gas-phase reaction AsMe2(NHtBu) → AsMe2 + NHtBu | a collision-limit estimate on r²SCAN-D4//PBE0-D3(BJ) (remark: not checked against measurements) | log10 of an upper bound on the high-pressure rate constant in s⁻¹ at 200 °C -6.9 | log10 of an upper bound on the high-pressure rate constant in s⁻¹ at 300 °C -2.2 | log10 of an upper bound on the high-pressure rate constant in s⁻¹ at 400 °C 1.1
the gas-phase reaction Cu(hfac)2(py) → Cu(hfac)2 + pyridine, hfac: hexafluoroacetylacetonato, py: pyridine | a collision-limit estimate on ωB97M(2)//PBE0-D3(BJ) (remark: not checked against measurements) | log10 of an upper bound on the high-pressure rate constant in s⁻¹ at 200 °C 9.3 | log10 of an upper bound on the high-pressure rate constant in s⁻¹ at 300 °C 10.8 | log10 of an upper bound on the high-pressure rate constant in s⁻¹ at 400 °C 11.9
gas-phase reaction SbCl2(OEt) → SbCl2 + OEt | a collision-limit estimate on CCSD(T)//PBE0-D3(BJ) (remark: not checked against measurements) | log10 of an upper bound on the high-pressure rate constant in s⁻¹ at 200 °C -14.8 | log10 of an upper bound on the high-pressure rate constant in s⁻¹ at 300 °C -8.7 | log10 of an upper bound on the high-pressure rate constant in s⁻¹ at 400 °C -4.5
the gas-phase reaction [InCl2(SMe)]2 → 2 InCl2(SMe) | a collision-limit estimate on CCSD(T)//PBE0-D3(BJ) (remark: not checked against measurements) | log10 of an upper bound on the high-pressure rate constant in s⁻¹ at 200 °C 1.0 | log10 of an upper bound on the high-pressure rate constant in s⁻¹ at 300 °C 4.3 | log10 of an upper bound on the high-pressure rate constant in s⁻¹ at 400 °C 6.7
gas-phase reaction GeCl3(NCO) → GeCl3 + NCO | a collision-limit estimate on ωB97M-V//PBE0-D3(BJ) (remark: not checked against measurements) | log10 of an upper bound on the high-pressure rate constant in s⁻¹ at 200 °C -22.9 | log10 of an upper bound on the high-pressure rate constant in s⁻¹ at 300 °C -15.7 | log10 of an upper bound on the high-pressure rate constant in s⁻¹ at 400 °C -10.6
the gas-phase reaction Hf(NHiPr)(NMe2)3 → Hf(NMe2)3 + NHiPr | a collision-limit estimate on PBE0-D3(BJ) (remark: not checked against measurements) | log10 of an upper bound on the high-pressure rate constant in s⁻¹ at 200 °C -24.5 | log10 of an upper bound on the high-pressure rate constant in s⁻¹ at 300 °C -16.7 | log10 of an upper bound on the high-pressure rate constant in s⁻¹ at 400 °C -11.2
gas-phase reaction PMe2 → PMe + Me | a collision-limit estimate on CCSD(T)//PBE0-D3(BJ) (remark: not checked against measurements) | log10 of an upper bound on the high-pressure rate constant in s⁻¹ at 200 °C -13.0 | log10 of an upper bound on the high-pressure rate constant in s⁻¹ at 300 °C -7.6 | log10 of an upper bound on the high-pressure rate constant in s⁻¹ at 400 °C -3.9
the gas-phase reaction RuO → Ru + O | a collision-limit estimate on CCSD(T)//PBE0-D3(BJ) (remark: not checked against measurements; spin-orbit coupling is treated only roughly; a large T1 diagnostic) | log10 of an upper bound on the high-pressure rate constant in s⁻¹ at 200 °C -35.2 | log10 of an upper bound on the high-pressure rate constant in s⁻¹ at 300 °C -26.3 | log10 of an upper bound on the high-pressure rate constant in s⁻¹ at 400 °C -20.0
gas-phase reaction Te(SiMe3)Cl → TeCl + SiMe3 | a collision-limit estimate on ωB97M-V//PBE0-D3(BJ) (remark: not checked against measurements; spin-orbit coupling is treated only roughly) | log10 of an upper bound on the high-pressure rate constant in s⁻¹ at 200 °C -12.7 | log10 of an upper bound on the high-pressure rate constant in s⁻¹ at 300 °C -7.3 | log10 of an upper bound on the high-pressure rate constant in s⁻¹ at 400 °C -3.6
gas-phase reaction SiCl2(NH2)2 → SiCl(NH2)2 + Cl | a collision-limit estimate on PBE0-D3(BJ) (remark: not checked against measurements) | log10 of an upper bound on the high-pressure rate constant in s⁻¹ at 200 °C -34.4 | log10 of an upper bound on the high-pressure rate constant in s⁻¹ at 300 °C -25.3 | log10 of an upper bound on the high-pressure rate constant in s⁻¹ at 400 °C -19.0
gas-phase reaction Fe(tfac)3 → Fe(tfac)2 + tfac, tfac: trifluoroacetylacetonato | a collision-limit estimate on r²SCAN-D4//PBE0-D3(BJ) (remark: not checked against measurements; a ground state's spin is unsure) | log10 of an upper bound on the high-pressure rate constant in s⁻¹ at 200 °C -6.0 | log10 of an upper bound on the high-pressure rate constant in s⁻¹ at 300 °C -1.3 | log10 of an upper bound on the high-pressure rate constant in s⁻¹ at 400 °C 2.0
gas-phase reaction TaCl5(py) → TaCl5 + pyridine, py: pyridine | a collision-limit estimate on CCSD(T)//PBE0-D3(BJ) (remark: not checked against measurements) | log10 of an upper bound on the high-pressure rate constant in s⁻¹ at 200 °C 4.9 | log10 of an upper bound on the high-pressure rate constant in s⁻¹ at 300 °C 7.3 | log10 of an upper bound on the high-pressure rate constant in s⁻¹ at 400 °C 9.0
gas-phase reaction Sn(tBu)Cl3 → SnCl3 + tBu | a collision-limit estimate on r²SCAN-D4//PBE0-D3(BJ) (remark: not checked against measurements) | log10 of an upper bound on the high-pressure rate constant in s⁻¹ at 200 °C -4.1 | log10 of an upper bound on the high-pressure rate constant in s⁻¹ at 300 °C 0.2 | log10 of an upper bound on the high-pressure rate constant in s⁻¹ at 400 °C 3.2
gas-phase reaction RuCpH(CO)2 → RuCpH(CO) + CO | a collision-limit estimate on ωB97M-V//PBE0-D3(BJ) (remark: not checked against measurements) | log10 of an upper bound on the high-pressure rate constant in s⁻¹ at 200 °C -6.6 | log10 of an upper bound on the high-pressure rate constant in s⁻¹ at 300 °C -2.2 | log10 of an upper bound on the high-pressure rate constant in s⁻¹ at 400 °C 0.9
gas-phase reaction SnMe3(iPr-amd) → SnMe3 + iPr-amd, iPr-amd: N,N'-diisopropylacetamidinato | a collision-limit estimate on ωB97M-V//PBE0-D3(BJ) (remark: not checked against measurements) | log10 of an upper bound on the high-pressure rate constant in s⁻¹ at 200 °C -13.1 | log10 of an upper bound on the high-pressure rate constant in s⁻¹ at 300 °C -7.2 | log10 of an upper bound on the high-pressure rate constant in s⁻¹ at 400 °C -3.1
the gas-phase reaction Al(mmp)3 → Al(mmp)2 + mmp, mmp: 1-methoxy-2-methyl-2-propoxo | a collision-limit estimate on r²SCAN-D4//PBE0-D3(BJ) (remark: not checked against measurements) | log10 of an upper bound on the high-pressure rate constant in s⁻¹ at 200 °C -32.0 | log10 of an upper bound on the high-pressure rate constant in s⁻¹ at 300 °C -22.6 | log10 of an upper bound on the high-pressure rate constant in s⁻¹ at 400 °C -16.1
gas-phase reaction Y(NEtMe)3 → Y(NEtMe)2 + NEtMe | a collision-limit estimate on PBE0-D3(BJ) (remark: not checked against measurements) | log10 of an upper bound on the high-pressure rate constant in s⁻¹ at 200 °C -15.8 | log10 of an upper bound on the high-pressure rate constant in s⁻¹ at 300 °C -9.4 | log10 of an upper bound on the high-pressure rate constant in s⁻¹ at 400 °C -4.9
gas-phase reaction Mg(acac)2(NHMe2) → Mg(acac)2 + HNMe2, acac: acetylacetonato | a collision-limit estimate on CCSD(T)//PBE0-D3(BJ) (remark: not checked against measurements) | log10 of an upper bound on the high-pressure rate constant in s⁻¹ at 200 °C 10.2 | log10 of an upper bound on the high-pressure rate constant in s⁻¹ at 300 °C 11.5 | log10 of an upper bound on the high-pressure rate constant in s⁻¹ at 400 °C 12.5
gas-phase reaction [CuEt]2 → 2 CuEt | a collision-limit estimate on PBE0-D3(BJ) (remark: not checked against measurements; the dimer is a loose pair) | log10 of an upper bound on the high-pressure rate constant in s⁻¹ at 200 °C 7.0 | log10 of an upper bound on the high-pressure rate constant in s⁻¹ at 300 °C 9.1 | log10 of an upper bound on the high-pressure rate constant in s⁻¹ at 400 °C 10.5
gas-phase reaction ZrF4(py) → ZrF4 + pyridine, py: pyridine | a collision-limit estimate on CCSD(T)//PBE0-D3(BJ) (remark: not checked against measurements) | log10 of an upper bound on the high-pressure rate constant in s⁻¹ at 200 °C 5.8 | log10 of an upper bound on the high-pressure rate constant in s⁻¹ at 300 °C 7.8 | log10 of an upper bound on the high-pressure rate constant in s⁻¹ at 400 °C 9.3
gas-phase reaction Ga(NEt2) → Ga + NEt2 | a collision-limit estimate on CCSD(T)//PBE0-D3(BJ) (remark: not checked against measurements) | log10 of an upper bound on the high-pressure rate constant in s⁻¹ at 200 °C -16.9 | log10 of an upper bound on the high-pressure rate constant in s⁻¹ at 300 °C -11.0 | log10 of an upper bound on the high-pressure rate constant in s⁻¹ at 400 °C -6.9
gas-phase reaction PH2(iBu) → PH2 + iBu | a collision-limit estimate on r²SCAN-D4//PBE0-D3(BJ) (remark: not checked against measurements) | log10 of an upper bound on the high-pressure rate constant in s⁻¹ at 200 °C -10.2 | log10 of an upper bound on the high-pressure rate constant in s⁻¹ at 300 °C -5.0 | log10 of an upper bound on the high-pressure rate constant in s⁻¹ at 400 °C -1.5
gas-phase reaction Hf(NMe2)4(NH3) → Hf(NMe2)4 + NH3 | a collision-limit estimate on r²SCAN-D4//PBE0-D3(BJ) (remark: not checked against measurements; at the collision or kT/h limit) | log10 of an upper bound on the high-pressure rate constant in s⁻¹ at 200 °C 13.0
gas-phase reaction Cu(acac)(NCMe) → Cu(acac) + MeCN, NCMe: acetonitrile, acac: acetylacetonato | a collision-limit estimate on ωB97M(2)//PBE0-D3(BJ) (remark: not checked against measurements) | log10 of an upper bound on the high-pressure rate constant in s⁻¹ at 200 °C 2.5 | log10 of an upper bound on the high-pressure rate constant in s⁻¹ at 300 °C 4.9 | log10 of an upper bound on the high-pressure rate constant in s⁻¹ at 400 °C 6.6
the gas-phase reaction AlCl3(AsH3) → AlCl3 + AsH3 | a collision-limit estimate on r²SCAN-D4//PBE0-D3(BJ) (remark: not checked against measurements) | log10 of an upper bound on the high-pressure rate constant in s⁻¹ at 200 °C 10.3 | log10 of an upper bound on the high-pressure rate constant in s⁻¹ at 300 °C 11.5 | log10 of an upper bound on the high-pressure rate constant in s⁻¹ at 400 °C 12.3
gas-phase reaction ZnMe(NHEt) → ZnMe + NHEt | a collision-limit estimate on CCSD(T)//PBE0-D3(BJ) (remark: not checked against measurements) | log10 of an upper bound on the high-pressure rate constant in s⁻¹ at 200 °C -19.4 | log10 of an upper bound on the high-pressure rate constant in s⁻¹ at 300 °C -12.9 | log10 of an upper bound on the high-pressure rate constant in s⁻¹ at 400 °C -8.3
gas-phase reaction CoMe(CO)4 → CoMe(CO)3 + CO | a collision-limit estimate on CCSD(T)//PBE0-D3(BJ) (remark: not checked against measurements; a ground state's spin is unsure; a large T1 diagnostic) | log10 of an upper bound on the high-pressure rate constant in s⁻¹ at 200 °C 4.7 | log10 of an upper bound on the high-pressure rate constant in s⁻¹ at 300 °C 7.2 | log10 of an upper bound on the high-pressure rate constant in s⁻¹ at 400 °C 8.9
gas-phase reaction Mo(CO)5(NCMe) → Mo(CO)5 + MeCN, NCMe: acetonitrile | a collision-limit estimate on PBE0-D3(BJ) (remark: not checked against measurements) | log10 of an upper bound on the high-pressure rate constant in s⁻¹ at 200 °C 4.1 | log10 of an upper bound on the high-pressure rate constant in s⁻¹ at 300 °C 6.5 | log10 of an upper bound on the high-pressure rate constant in s⁻¹ at 400 °C 8.3
the gas-phase reaction WCl5(PMe3) → WCl5 + PMe3 | a collision-limit estimate on CCSD(T)//PBE0-D3(BJ) (remark: not checked against measurements; spin-orbit coupling is treated only roughly) | log10 of an upper bound on the high-pressure rate constant in s⁻¹ at 200 °C 2.3 | log10 of an upper bound on the high-pressure rate constant in s⁻¹ at 300 °C 5.1 | log10 of an upper bound on the high-pressure rate constant in s⁻¹ at 400 °C 7.0
gas-phase reaction Fe(chd)(CO)3 → Fe(CO)3 + chd, chd: 1,3-cyclohexadiene | a collision-limit estimate on ωB97M-V//PBE0-D3(BJ) (remark: not checked against measurements; unsure, as CCSD(T) disagrees) | log10 of an upper bound on the high-pressure rate constant in s⁻¹ at 200 °C -3.7 | log10 of an upper bound on the high-pressure rate constant in s⁻¹ at 300 °C 0.7 | log10 of an upper bound on the high-pressure rate constant in s⁻¹ at 400 °C 3.8
gas-phase reaction GeMe3(NEtMe) → GeMe2(NEtMe) + Me | a collision-limit estimate on r²SCAN-D4//PBE0-D3(BJ) (remark: not checked against measurements) | log10 of an upper bound on the high-pressure rate constant in s⁻¹ at 200 °C -13.4 | log10 of an upper bound on the high-pressure rate constant in s⁻¹ at 300 °C -7.9 | log10 of an upper bound on the high-pressure rate constant in s⁻¹ at 400 °C -4.0
gas-phase reaction AlCl2(StBu) → AlCl2 + StBu | a collision-limit estimate on ωB97M-V//PBE0-D3(BJ) (remark: not checked against measurements) | log10 of an upper bound on the high-pressure rate constant in s⁻¹ at 200 °C -22.3 | log10 of an upper bound on the high-pressure rate constant in s⁻¹ at 300 °C -15.0 | log10 of an upper bound on the high-pressure rate constant in s⁻¹ at 400 °C -9.8